orthorhombic RbY2CuS4 (Cmcm, no. 63); r2SCAN; ⟨ħω_LO⟩: 35 meV
monoclinic Ba3Mg2As4 (C2/m, no. 12), at T = 300 K; r2SCAN+rVV10; κph: 2.3 W m⁻¹ K⁻¹; isotope-pure lattice thermal conductivity (LTC): 2.4 W m⁻¹ K⁻¹; lattice thermal conductivity including grain-boundary scattering (100 nm grains): 1.7 W m⁻¹ K⁻¹; lattice thermal diffusivity: 1.7 mm²/s; constant-volume volumetric heat capacity ρc_v: 1.35 MJ/(m³ K); heat-capacity-weighted anharmonic phonon linewidth as a percentage of frequency: 1.5
cubic Ni7Pt (Fm-3m, no. 225); r2SCAN; dν/dP of the highest-wavenumber mode: 3.2 cm-1/GPa; γi of the highest-frequency mode: 2.32; min. Grüneisen γ (modes ≥ 50 cm-1): 1.4; bulk modulus of elasticity: 214 GPa
afwillite (Ca3Si2O6(OH)2·2H2O); r2SCAN; highest polar longitudinal optical phonon frequency: 3469 cm^-1
orthorhombic ErAsTe (Pnma, no. 62); r2SCAN; average vibrational frequency of the erbium atoms: 101 cm^-1; average vibrational frequency of the arsenic atoms: 151 cm^-1; average vibrational frequency of the tellurium atoms: 114 cm^-1
orthorhombic Ca3Al2As4 (Pnnm, no. 58), at T = 600 K; r2SCAN; κph: 2.0 W m⁻¹ K⁻¹; isotope-pure lattice thermal conductivity (LTC): 2.0 W m⁻¹ K⁻¹; lattice thermal conductivity including grain-boundary scattering (100 nm grains): 1.7 W m⁻¹ K⁻¹; lattice thermal diffusivity: 1.2 mm²/s; constant-volume volumetric heat capacity ρc_v: 1.68 MJ/(m³ K); heat-capacity-weighted anharmonic phonon linewidth as a percentage of frequency: 2.7
hexagonal SmMgTl (P-62m, no. 189), hole carriers; r2SCAN with spin–orbit coupling (remark: The undoped crystal's own electrons and holes change the coefficient by 10 μV/K or more up to 10²⁰ per cm³ at 300 K, up to 10²⁰ at 600 K and up to 10²¹ at 900 K, and the second set's often at heavier doping and lower temperature too. Those values, of which some even have their sign reversed, hang on the overlap, and on giving electrons and holes the same relaxation time. r2SCAN can close a real gap. In the DFT code and without spin-orbit coupling, HSE06 gives these bands no gap); thermoelectric power at 600 K and a carrier density of 1e+18 cm⁻³: -35 μV/K; thermoelectric power at 600 K and a carrier density of 1e+19 cm⁻³: -34 μV/K; thermoelectric power at 600 K and a carrier density of 1e+20 cm⁻³: -16 μV/K; thermoelectric power at 600 K and a carrier density of 1e+21 cm⁻³: 54 μV/K
trigonal Hg4CdS5 (P3m1, no. 156), hole carriers; r2SCAN with spin–orbit coupling (remark: The undoped crystal's own electrons and holes change the coefficient by 10 μV/K or more up to 10¹⁹ per cm³ at 300 K, up to 10²⁰ at 600 K and up to 10²⁰ at 900 K, and the second set's often at heavier doping and lower temperature too. Those values, of which some even have their sign reversed, hang on the gap, and on giving electrons and holes the same relaxation time. r2SCAN usually makes a gap too narrow. HSE06 gives these bands a gap of 0.64 eV); thermoelectric power at room temperature and a carrier density of 1e+18 cm⁻³: -78 μV/K; thermoelectric power at room temperature and a carrier density of 1e+19 cm⁻³: 227 μV/K; thermoelectric power at room temperature and a carrier density of 1e+20 cm⁻³: 133 μV/K; thermoelectric power at room temperature and a carrier density of 1e+21 cm⁻³: 49 μV/K